Calculated properties

zinc-blende gallium(III) arsenide (space group F-43m, No. 216), interstitial Ti atom (Ti<sub>i</sub>), charge +2, spin 1, about C3v symmetry, nucleus: Ga with 4 As at 2.36 to 2.53 Å and 1 Ti at 2.71 Å, 2.71 Å from the atom with the most spin / PBEsol on HSE06 geometries / atomic spin population (Voronoi partitioning): 0.027 electrons
A-lanthanum(III) oxide, vacancy–Zr complex (V<sub>O</sub>–Zr<sub>La</sub>), charge 0, spin 1/2, on the O site with 4 La at a mean 2.39 Å, about Cs symmetry, nucleus: La with 7 O at 2.37 to 2.77 Å, 5.04 Å from the atom with the most spin / PBEsol on HSE06 geometries (remark: this charge is never the stable one) / atomic spin population (Voronoi partitioning): 0.040 electrons
monoclinic hafnium dioxide (space group P2<sub>1</sub>/c, No. 14), Nb–La complex (Nb<sub>Hf</sub>–La<sub>Hf</sub>), charge +2, spin 1, about C1 symmetry, nucleus: Hf with 7 O at 2.02 to 2.51 Å, 6.39 Å from the atom with the most spin / HSE / atomic spin population (Voronoi partitioning): -0.014 electrons / s-orbital spin population in the atom's PAW sphere: -0.001 electrons / integrated p spin density inside the atomic PAW sphere: -0.001 electrons / N<sub>d</sub>↑ − N<sub>d</sub>↓ in the atom's PAW sphere: -0.013 electrons
α-Al2O3 (space group R-3c), C on Al's site next to Hf on Al's site, charge +1, spin 1/2, about C3 symmetry, nucleus: Al with 6 O at 1.77 to 2.21 Å, 3.0 Å from the atom with the most spin, mean of 3 alike / PBEsol on HSE06 geometries (remark: this charge is never the stable one) / atomic spin population (Voronoi partitioning): 0.004 electrons
diamond cubic Si (space group Fd-3m), Au on Si's site next to In on Si's site, charge -1, spin 1/2, about Cs symmetry, nucleus: Au with 3 Si at 2.35 to 2.39 Å and 1 In at 2.74 Å, part of the defect, 2.38 Å from the atom with the most spin / DD-PBE0 on HSE06 geometries / atomic spin population (Voronoi partitioning): 0.160 electrons
wurtzite gallium(III) nitride, In–F complex (In<sub>Ga</sub>–F<sub>N</sub>), charge +1, spin 1/2, about Cs symmetry, nucleus: Ga with 4 N at 1.93 to 1.95 Å, 3.26 Å from the atom with the most spin, mean of 2 alike / DD-PBE0 on HSE06 geometries (remark: this charge is never the stable one) / atomic spin population (Voronoi partitioning): 0.006 electrons
alpha-quartz silicon dioxide, F–Zr complex (F<sub>i</sub>–Zr<sub>Si</sub>), charge 0, spin 1/2, about C1 symmetry, nucleus: F with 1 O at 2.05 Å, 1 Zr at 2.07 Å and 1 Si at 2.34 Å, part of the defect, 2.05 Å from the atom with the most spin / r²SCAN on HSE06 geometries / atomic spin population (Voronoi partitioning): 0.230 electrons
beta-Si3N4 (space group P63/m), Si on N's site next to Ti on Si's site, charge 0, spin 1/2, on the N site with 3 Si at a mean 1.73 Å, about Cs symmetry, nucleus: Si with 4 N at 1.71 to 1.75 Å, 3.48 Å from the atom with the most spin, mean of 2 alike / DD-PBE0 on HSE06 geometries / atomic spin population (Voronoi partitioning): 0.003 electrons
4H-SiC (space group P63mc), S on C's site next to interstitial F, 4H polytype, charge 0, spin 1/2, on the hexagonal site of C, about Cs symmetry, nucleus: Si with 4 C at 1.88 to 1.89 Å, 2.73 Å from the atom with the most spin / DD-PBE0 on HSE06 geometries (remark: probably depends on the cell's size; a mean over unlike nuclei or directions) / atomic spin population (Voronoi partitioning): 0.049 electrons
ordered Hf<sub>0.5</sub>Zr<sub>0.5</sub>O<sub>2</sub> (space group Pc, No. 7), La–C complex (La<sub>Zr</sub>–C<sub>O</sub>), polar orthorhombic phase, Hf and Zr in alternate (001) planes, charge 0, spin 1/2, on the O site with 1 Hf and 2 Zr at a mean 2.11 Å, about C1 symmetry, nucleus: Hf with 6 O at 1.99 to 2.28 Å and 1 C at 2.16 Å, 2.16 Å from the atom with the most spin / HSE / atomic spin population (Voronoi partitioning): -0.003 electrons / N<sub>d</sub>↑ − N<sub>d</sub>↓ in the atom's PAW sphere: -0.005 electrons
diamond-cubic Ge (space group Fd-3m), Co on Ge's site, at the measured lattice, charge -1, spin 1, about C3v symmetry, nucleus: Ge with 4 Ge at 2.44 to 2.46 Å, 3.98 Å from the atom with the most spin, mean of 6 alike / r²SCAN on HSE06 geometries (remark: sensitive to the k-mesh) / atomic spin population (Voronoi partitioning): 0.018 electrons
hafnon (hafnium orthosilicate), F–Al complex (F<sub>O</sub>–Al<sub>Si</sub>), charge +1, spin 1/2, about C1 symmetry, nucleus: Si with 4 O at 1.63 Å, 3.28 Å from the atom with the most spin / PBEsol on HSE06 geometries / atomic spin population (Voronoi partitioning): -0.002 electrons
beta-gallia (space group C2/m, No. 12), Mo-on-Ga substitution (Mo<sub>Ga</sub>), charge +1, spin 1, on the Ga site with 6 O at a mean 2.00 Å, about C1 symmetry, nucleus: Ga with 4 O at 1.82 to 1.87 Å, 3.4 Å from the atom with the most spin / DD-PBE0 on HSE06 geometries / atomic spin population (Voronoi partitioning): 0.005 electrons
diamond (carbon), substitutional Sb (Sb<sub>C</sub>), charge 0, spin 1/2, about C3v symmetry, nucleus: C with 4 C at 1.54 to 1.55 Å, 4.37 Å from the atom with the most spin, mean of 3 alike / r²SCAN on HSE06 geometries (remark: the cell is far too small for this state) / atomic spin population (Voronoi partitioning): 0.005 electrons
zinc-blende GaP (space group F-43m), O on P's site next to S on P's site, charge +1, spin 1/2, about Cs symmetry, nucleus: Ga with 2 P at 2.37 Å and 1 S at 2.46 Å, with the most spin / r²SCAN on HSE06 geometries (remark: this charge is never the stable one) / atomic spin population (Voronoi partitioning): 0.413 electrons
monoclinic zirconium oxide (space group P2<sub>1</sub>/c, No. 14), Nb–Ga complex (Nb<sub>Zr</sub>–Ga<sub>Zr</sub>), charge -1, spin 1/2, about C1 symmetry, nucleus: Ga with 5 O at 1.93 to 2.09 Å, part of the defect, 3.15 Å from the atom with the most spin / r²SCAN on HSE06 geometries / atomic spin population (Voronoi partitioning): 0.007 electrons
ZrSiO4 (space group I41/amd), P on Si's site next to interstitial H, charge -1, spin 1/2, about C1 symmetry, nucleus: Zr with 8 O at 2.20 to 2.36 Å, with the most spin / HSE (remark: this charge is never the stable one) / atomic spin population (Voronoi partitioning): 0.730 electrons / s-orbital spin population in the atom's PAW sphere: 0.064 electrons / integrated p spin density inside the atomic PAW sphere: -0.003 electrons / N<sub>d</sub>↑ − N<sub>d</sub>↓ in the atom's PAW sphere: 0.575 electrons
cubic yttrium(III) oxide, O–Hf complex (O<sub>i</sub>–Hf<sub>Y</sub>), charge 0, spin 1/2, on the Y site with 6 O at a mean 2.28 Å, about C1 symmetry, nucleus: Hf with 7 O at 2.11 to 2.23 Å, part of the defect, 2.11 Å from the atom with the most spin / r²SCAN on HSE06 geometries (remark: this charge is never the stable one) / atomic spin population (Voronoi partitioning): -0.014 electrons
wurtzite aluminum nitride, Si–Hf complex (Si<sub>Al</sub>–Hf<sub>Al</sub>), charge +1, spin 1/2, about C1 symmetry, nucleus: Si with 4 N at 1.73 to 1.78 Å, part of the defect, 3.25 Å from the atom with the most spin / PBEsol on HSE06 geometries (remark: sensitive to the k-mesh) / atomic spin population (Voronoi partitioning): 0.020 electrons
B1 magnesia, Os-on-Mg substitution (Os<sub>Mg</sub>), charge +1, spin 1/2, about D4h symmetry, nucleus: Os with 6 O at 2.07 to 2.14 Å, part of the defect and with the most spin / HSE / atomic spin population (Voronoi partitioning): 0.783 electrons / s-orbital spin population in the atom's PAW sphere: 0.038 electrons / integrated p spin density inside the atomic PAW sphere: 0.005 electrons / N<sub>d</sub>↑ − N<sub>d</sub>↓ in the atom's PAW sphere: 0.769 electrons / f-orbital spin population in the atom's PAW sphere: -0.003 electrons
cubic indium sesquioxide, Be-on-In substitution (Be<sub>In</sub>), charge +1, spin 1, on the In site with 6 O at a mean 2.19 Å, about C1 symmetry, nucleus: In with 6 O at 2.14 to 2.32 Å, 2.24 Å from the atom with the most spin / DD-PBE0 on HSE06 geometries (remark: a lower, rearranged state exists) / atomic spin population (Voronoi partitioning): -0.005 electrons
zinc-blende Si<sub>0.5</sub>Ge<sub>0.5</sub>, Hg-on-Si substitution (Hg<sub>Si</sub>), an ordered alloy, charge -1, spin 1/2, about Cs symmetry, nucleus: Si with 4 Ge at 2.40 Å, 5.97 Å from the atom with the most spin, mean of 2 alike / DD-PBE0 on HSE06 geometries (remark: sensitive to the k-mesh) / atomic spin population (Voronoi partitioning): 0.016 electrons
tetragonal strontium titanium oxide (space group I4/mcm, No. 140), Mo-on-Ti substitution (Mo<sub>Ti</sub>), charge 0, spin 1, about C4h symmetry, nucleus: Ti with 6 O at 1.88 to 1.99 Å, 3.9 Å from the atom with the most spin, mean of 2 alike / DD-PBE0 on HSE06 geometries (remark: some of the distortion may be the host's own) / atomic spin population (Voronoi partitioning): 0.075 electrons
zinc-blende indium(III) phosphide, Ga-on-P substitution (Ga<sub>P</sub>), charge -1, spin 1/2, about C1 symmetry, nucleus: In with 3 P at 2.55 to 2.58 Å and 1 Ga at 2.68 Å, 2.68 Å from the atom with the most spin / DD-PBE0 on HSE06 geometries / atomic spin population (Voronoi partitioning): 0.193 electrons